DFT results

Crystal & Symmetry & Method & Average Bader charge of Mg [e] & Average Bader charge of Ag [e] & Average Bader charge of Ga [e] \\
\hline
Ag1 Ga1 Mg2 & #123 & r2SCAN & 1.56 & -1.57 & -1.55 \\